DFT results

[r2SCAN+SOC] Ge2SiS6 [Ibam]: magnitude of the valence-band spin splitting = 0.00 meV, spin-splitting coefficient α_VB = 0.00 eV Å, conduction-band spin splitting = 0.00 meV, CB spin-splitting coefficient α = 0.00 eV Å
[r2SCAN+SOC] rubidium hydride (RbH) [Pm-3m]: magnitude of the valence-band spin splitting = 0.00 meV, spin-splitting coefficient α_VB = 0.00 eV Å, conduction-band spin splitting = 0.00 meV, CB spin-splitting coefficient α = 0.00 eV Å
[r2SCAN+SOC] GaRbSi3O8 [P-1]: magnitude of the valence-band spin splitting = 0.00 meV, spin-splitting coefficient α_VB = 0.00 eV Å, conduction-band spin splitting = 0.00 meV, CB spin-splitting coefficient α = 0.00 eV Å
[r2SCAN+SOC] Be2SrK2F8 [R-3m]: magnitude of the valence-band spin splitting = 0.00 meV, spin-splitting coefficient α_VB = 0.00 eV Å, conduction-band spin splitting = 0.00 meV, CB spin-splitting coefficient α = 0.00 eV Å
[r2SCAN+SOC] MnH3C7O3 [P-1]: magnitude of the valence-band spin splitting = 0.00 meV, spin-splitting coefficient α_VB = 0.00 eV Å, conduction-band spin splitting = 0.00 meV, CB spin-splitting coefficient α = 0.00 eV Å
[r2SCAN+SOC] ThH2Cl2 [R-3m]: magnitude of the valence-band spin splitting = 0.00 meV, spin-splitting coefficient α_VB = 0.00 eV Å, conduction-band spin splitting = 0.00 meV, CB spin-splitting coefficient α = 0.00 eV Å
[r2SCAN+SOC] MoLaO5 [P21/c]: magnitude of the valence-band spin splitting = 0.00 meV, spin-splitting coefficient α_VB = 0.00 eV Å, conduction-band spin splitting = 0.00 meV, CB spin-splitting coefficient α = 0.00 eV Å
[r2SCAN+SOC] C13H9AuCl3N [P-1]: magnitude of the valence-band spin splitting = 0.00 meV, spin-splitting coefficient α_VB = 0.00 eV Å, conduction-band spin splitting = 0.00 meV, CB spin-splitting coefficient α = 0.00 eV Å
[r2SCAN+SOC] Pt3Rb2S4 [Fmmm]: magnitude of the valence-band spin splitting = 0.00 meV, spin-splitting coefficient α_VB = 0.00 eV Å, conduction-band spin splitting = 0.00 meV, CB spin-splitting coefficient α = 0.00 eV Å
[r2SCAN+SOC] VBiCaO5 [P-1]: magnitude of the valence-band spin splitting = 0.00 meV, spin-splitting coefficient α_VB = 0.00 eV Å, conduction-band spin splitting = 0.00 meV, CB spin-splitting coefficient α = 0.00 eV Å
[r2SCAN+SOC] In4MgS7 [P-3m1]: magnitude of the valence-band spin splitting = 0.00 meV, spin-splitting coefficient α_VB = 0.00 eV Å, conduction-band spin splitting = 0.00 meV, CB spin-splitting coefficient α = 0.00 eV Å
[r2SCAN+SOC] Ge3Te2Se [Pmmn]: magnitude of the valence-band spin splitting = 0.00 meV, spin-splitting coefficient α_VB = 0.00 eV Å, conduction-band spin splitting = 0.00 meV, CB spin-splitting coefficient α = 0.00 eV Å
[r2SCAN+SOC] KSn3Cl7 [C2/m]: magnitude of the valence-band spin splitting = 0.00 meV, spin-splitting coefficient α_VB = 0.00 eV Å, conduction-band spin splitting = 0.00 meV, CB spin-splitting coefficient α = 0.00 eV Å
[r2SCAN+SOC] bromopyromorphite (Pb5P3O12Br): magnitude of the valence-band spin splitting = 0.00 meV, spin-splitting coefficient α_VB = 0.00 eV Å, conduction-band spin splitting = 0.00 meV, CB spin-splitting coefficient α = 0.00 eV Å
[r2SCAN+SOC] C8H8I2 [P21/c]: magnitude of the valence-band spin splitting = 0.00 meV, spin-splitting coefficient α_VB = 0.00 eV Å, conduction-band spin splitting = 0.00 meV, CB spin-splitting coefficient α = 0.00 eV Å
[r2SCAN+SOC] Sn2OBrF [Cmme]: magnitude of the valence-band spin splitting = 0.00 meV, spin-splitting coefficient α_VB = 0.00 eV Å, conduction-band spin splitting = 0.00 meV, CB spin-splitting coefficient α = 0.00 eV Å
[r2SCAN+SOC] LaRb3Cl6 [R-3]: magnitude of the valence-band spin splitting = 0.00 meV, spin-splitting coefficient α_VB = 0.00 eV Å, conduction-band spin splitting = 0.00 meV, CB spin-splitting coefficient α = 0.00 eV Å
[r2SCAN+SOC] Nb4Na2O11 [R-3c]: magnitude of the valence-band spin splitting = 0.00 meV, spin-splitting coefficient α_VB = 0.00 eV Å, conduction-band spin splitting = 0.00 meV, CB spin-splitting coefficient α = 0.00 eV Å
[r2SCAN+SOC] Mg2NF [R-3m]: magnitude of the valence-band spin splitting = 0.00 meV, spin-splitting coefficient α_VB = 0.00 eV Å, conduction-band spin splitting = 0.00 meV, CB spin-splitting coefficient α = 0.00 eV Å
[r2SCAN+SOC] GaIn2TlSe4 [I222]: magnitude of the valence-band spin splitting = 7 meV, spin-splitting coefficient α_VB = 0.14 eV Å, conduction-band spin splitting = 0.00 meV, CB spin-splitting coefficient α = 0.29 eV Å
[r2SCAN+SOC] Cs2Ag2TiS4 [P42/mcm]: magnitude of the valence-band spin splitting = 0.00 meV, spin-splitting coefficient α_VB = 0.00 eV Å, conduction-band spin splitting = 0.00 meV, CB spin-splitting coefficient α = 0.00 eV Å
[r2SCAN+SOC] CaMgCdF6 [P42nm]: magnitude of the valence-band spin splitting = 6 meV, spin-splitting coefficient α_VB = 0.11 eV Å, conduction-band spin splitting = 0.00 meV
[r2SCAN+SOC] ordered Rb0.5K0.5Br [P4/mmm]: magnitude of the valence-band spin splitting = 0.00 meV, spin-splitting coefficient α_VB = 0.00 eV Å, conduction-band spin splitting = 0.00 meV, CB spin-splitting coefficient α = 0.00 eV Å
[r2SCAN+SOC] YBS3O12 [C2/c]: magnitude of the valence-band spin splitting = 0.00 meV, spin-splitting coefficient α_VB = 0.00 eV Å, conduction-band spin splitting = 0.00 meV, CB spin-splitting coefficient α = 0.00 eV Å
[r2SCAN+SOC] Na2RbPS4 [P-421c]: magnitude of the valence-band spin splitting = 7 meV, spin-splitting coefficient α_VB = 0.07 eV Å, conduction-band spin splitting = 0.00 meV
[r2SCAN+SOC] aluminium vanadate (AlVO4) [P63mc]: magnitude of the valence-band spin splitting = 0.00 meV, conduction-band spin splitting = 0.00 meV
[r2SCAN+SOC] ULa2O6 [Immm]: magnitude of the valence-band spin splitting = 0.00 meV, spin-splitting coefficient α_VB = 0.00 eV Å, conduction-band spin splitting = 0.00 meV, CB spin-splitting coefficient α = 0.00 eV Å
[r2SCAN+SOC] AgYBaS3 [C2/m]: magnitude of the valence-band spin splitting = 0.00 meV, spin-splitting coefficient α_VB = 0.00 eV Å, conduction-band spin splitting = 0.00 meV, CB spin-splitting coefficient α = 0.00 eV Å
[r2SCAN+SOC] SnMgBa2S5 [Cmc21]: magnitude of the valence-band spin splitting = 12 meV, spin-splitting coefficient α_VB = 0.28 eV Å, conduction-band spin splitting = 0.00 meV, CB spin-splitting coefficient α = 0.08 eV Å
[r2SCAN+SOC] RaPdO3 [P63/mmc]: magnitude of the valence-band spin splitting = 0.00 meV, spin-splitting coefficient α_VB = 0.00 eV Å, conduction-band spin splitting = 0.00 meV, CB spin-splitting coefficient α = 0.00 eV Å
[r2SCAN+SOC] AcLaTl2Se4 [P2/m]: magnitude of the valence-band spin splitting = 0.00 meV, spin-splitting coefficient α_VB = 0.00 eV Å, conduction-band spin splitting = 0.00 meV, CB spin-splitting coefficient α = 0.00 eV Å
[r2SCAN+SOC] AlInBaF6 [P3m1]: magnitude of the valence-band spin splitting = 2 meV, conduction-band spin splitting = 1 meV